DFT results

When γ-Cu3Sn [Fm-3m] is calculated with HSEsol, the density of electronic states g(E) within roughly 0.2 eV on either side of the Fermi level is 0.163 states/eV per atom and the mean Fermi velocity ⟨vF⟩ is 15.98 10⁵ m/s.
We ran r²SCAN on MnTcF₆ [Fm-3m, cubic] (ferromagnetic order) (remark: doubtful) and found that its average electron effective mass is 4.70 m_0.
When P₃Se₃O₂ [I4/mmm, tetragonal] is calculated with rev-vdW-DF2, the density of electronic states g(E) within roughly 0.4 eV on either side of the Fermi level is 0.165 states/eV per atom.
We ran HSE06 on HfMoZr₄N₆ [Pm, monoclinic] (uniaxially strained by +1.2% along [001]) and found that its volume per atom is 12 Å³/atom.
When Hf₃Zr₃GeSi₂ [P-62m, hexagonal] (in the unit cell of Hf₃Ti₃GeSi₂) is calculated with r²SCAN+SOC, the density of electronic states g(E) within roughly 0.2 eV on either side of the Fermi level is 0.667 states/eV per atom.
We ran PBEsol on In₃Al₄As₄Bi₃ [R3m, rhombohedral] (under 1 GPa) and found that its theoretical band gap is 0.0 eV.
We ran LDA on W₂Sn₃S₃Se₇ [P3m1, trigonal] and found that its density of electronic states g(E) within roughly 0.4 eV on either side of the Fermi level is 0.321 states/eV per atom.
We ran HSE06 on Ga3TiSn2N2 [P3m1] and found that its density of electronic states g(E) within roughly 0.2 eV on either side of the Fermi level is 0.309 states/eV per atom.
We ran PBEsol on ZrGe [P63/mmc] (started as wurtzite) and found that its volume per atom is 25 Å³/atom.
We ran PET-OMat-S (machine-learned potential) on Lu₂Pt₅Si₂ [P4/mmm, tetragonal] and found that its elastic constant C44 is 79.49 GPa, its Poisson's ratio from the Hill-averaged bulk and shear moduli is 0.342, its polycrystalline longitudinal sound velocity is 4.007 km s⁻¹, its shear sound speed (polycrystalline) is 1.962 km s⁻¹ and its Debye characteristic temperature from elastic data is 255.6 K.
In the lab, Zn3N2 (cubic, Ia-3) shows a formation enthalpy of -0.0477 eV/atom. When Zn₃N₂ [P-3m1, trigonal] is calculated with HSE06 (remark: doubtful: it includes the strain energy of another functional's geometry), the heat of formation is 0.2 eV per atom.
When ZrTi₂PdSi₄ [Pm, monoclinic] ((010)-plane biaxial strain: +2.4%) is calculated with r²SCAN, the volume per atom is 16 Å³/atom.
We ran HLE16 on CsNa₂P [R3m, rhombohedral] and found that its theoretical direct band gap is 1.231 eV.
We ran r²SCAN on S [P3₂21, trigonal] and found that its theoretical direct band gap is 2.643 eV.
When Ag₇Cu [Fm-3m, cubic] (in the unit cell of Pt₇Cu) is calculated with PBEsol, the theoretical band gap is 0.0 eV.
When ZnGa₂S₂TeSe [P1, triclinic] (uniaxially strained by +1.6% along [001]) is calculated with HSE06 (remark: doubtful: two programs disagree under PBEsol), the distance from gallium to the closest atom in its first coordination shell is 2.310 angstrom.